compound & system & functional & remark & atomic charge of Hf from Bader analysis [e] & Q$_{Bader}$(ligands, total) [e] & outward relaxation of the Hf atom [Å] & shortest Hf-surface bond distance, d$_{min}$ [Å] & number of bonds anchoring the hafnium atom to the surface that remain \\
\hline
non-crystalline HfOF$_2$ & top Hf atom (originally bonded to 6 F) carrying 3 HCOO (the surface has 3 F fewer), 1.39 nm² cell & r2SCAN+rVV10 & one site of one small amorphous model & 2.90 & -2.10 & 0.42 & 2.06 & 3 \\